Calculated properties

| Compound | Space group | System | Theory | Remark | Result |
|---|---|---|---|---|---|
| complexation of aqueous Ti(OH)4(H2O)2 by C6H15NO3 to form Ti(C6H13NO3)(OH)2 plus 4 H2O | - | ligand, in any protonation state: triethanolamine | ωB97M-V/SMD//B3LYP-D4 with no outer waters | not checked against measurements, and ωB97M-V/SMD's mean absolute error on binding constants is 9.3 log units | logarithmic equilibrium constant log K at 25 °C 14.2; standard free energy of reaction (ΔG°_r, 25 °C) -80.8 kJ/mol |
| Ti2CN | I41/amd | Sn on C's site, an ordered alloy | r²SCAN | not checked against measurements | solution energy of Sn relative to bulk Sn and diamond 9.07 eV |
| oxygen vacancy in amorphous mixed In–Si oxide, metal ratio In:Si = 5:1 | - | 23 sampled sites that can trap electrons, Fermi level at the conduction band minimum | HISS | a learned potential made the glass; not checked against measurements | fraction of sites where charge state +2 has the lowest formation energy 70 %; fraction of sites where charge state 0 has the lowest formation energy 30 % |
| hafnon (HfSiO4) | - | complex formed by the H interstitial and a Si antisite on the Hf site, in its lowest form at each charge | HSE06 | not checked against measurements | variation in defect formation energy with Fermi level at the top of the valence band, charge state -1, isotropic volume change of -1.5% 190 meV; variation in defect formation energy with Fermi level at the top of the valence band, charge state -1, isotropic volume change of +1.5% -206 meV; formation energy at -2% (001) biaxial strain relative to the unstrained crystal, charge state -1, Fermi level at the valence band maximum 312 meV; formation energy at +2% (001) biaxial strain relative to the unstrained crystal, charge state -1, Fermi level at the valence band maximum -506 meV; E_form(ε = -1%) − E_form(ε = 0), uniaxial σ ∥ [100], q = -1, EF = EV, lowest-energy orientation 53 meV; E_form(ε = +1%) − E_form(ε = 0), uniaxial σ ∥ [100], q = -1, EF = EV, lowest-energy orientation -123 meV |
| pristine Re(0001) | - | ordered monolayer of the carboxylic acid C7H6O2 (R-COOH → RCOO* + ½ H2, R = phenyl), 3.81 molecules per nm², 2 per cell | optB88-vdW on rev-vdW-DF2 geometries | not checked against measurements; a ring has leant over, and binds through its carbons | grafting energy per molecule from the vapour onto the ungrafted surface (favourable when negative) -1.97 eV |
| CuAl2 | I4/mcm, tetragonal | Sb diffusion via vacancies, on Al's site, paired with a vacancy of Al, rich limits set by the pure elements or spontaneous vacancies, ignoring other compounds | r²SCAN | this method missed its lab check; an upper bound; diffusion in real samples may be far faster | diffusion activation energy at the equilibrium vacancy concentration under Cu-rich conditions 1.55 eV; diffusion activation energy at the equilibrium vacancy concentration under Al-rich conditions 1.79 eV |
| AlF3 | - | primary knock-on aluminum atom, α-AlF3 structure, bonded to 6 F, 176-atom cell at 0 K, kicked along [1 -0.14 -0.86 -0.18], 22° from pointing at a bonded neighbour, on a line that passes 0.5 Å from the F atom 4.1 Å ahead, one trajectory after a recoil of 56.3 eV | r2SCAN molecular dynamics | - | excess potential energy over the defect-free crystal at t = 405.87 fs 17.17 eV; excess potential energy over the defect-free crystal at t = 609.49 fs 12.79 eV |
| RuSi | Pm-3m | In migration by the interstitial mechanism | optB86b-vdW on r2SCAN geometries | not checked against measurements | Em (3D) 3.05 eV; solution energy at the highest saddle point, relative to bulk In 10.64 eV |
| 4H-SiC | P63mc | Si on C's site next to interstitial F, in its lowest form at each charge | DD-r2SCAN | not checked against measurements | lowest principal value of the elastic dipole tensor for q = +3, EF = E_VBM (positive = expansive) -0.9 eV; intermediate principal value of the elastic dipole tensor (positive = expansive) for charge state +3, Fermi level at the VBM 35.0 eV; highest principal component of the elastic dipole tensor, P_max (charge state +3, Fermi level at the valence band maximum, positive for expansion of the host) 42.2 eV |
| the reaction Ru(CH2CHCHCH2)(PhEt)* → Ru(CH2CHCCH2)(PhEt)* + H* on Ru(10-15) precovered with 5.9 O per nm² | - | 1.69 nm² cell, PhEt: ethylbenzene | rev-vdW-DF2 | this method missed its lab check on clean surfaces' barriers; the layer rearranges into a higher form than its reference, and a lower one may exist; the search may have missed a lower arrangement of the layer; it binds differently on the clean surface | transition-state destabilization relative to the clean surface, both energies referenced to the gas (positive = less stable) 1.70 eV |
| EtSH adsorbed on bare Ge(111), with adatoms and rest atoms (2×2) | - | coverage 0.60 per nm², intact | r2SCAN+rVV10 | this method missed its lab check; a bond of the surface opens | ΔE_ads (negative means binding) -0.61 eV |
| isolated Nb atom on a single WSe2 layer | - | - | transition-state theory on rev-vdW-DF2 with r2SCAN+rVV10's prefactor | the same calculation in r2SCAN+rVV10 missed its lab check on barriers; a closer site of lower spin may have been missed; the adatom is metastable, as it's lower once it enters or rearranges the surface | hopping rate per path in the easiest direction at 25 °C 3100 s⁻¹; hopping rate per path in the easiest direction at 100 °C 250000 s⁻¹; hopping rate per path in the easiest direction at 250 °C 3.7e+07 s⁻¹; hopping rate per path in the easiest direction at 400 °C 6e+08 s⁻¹ |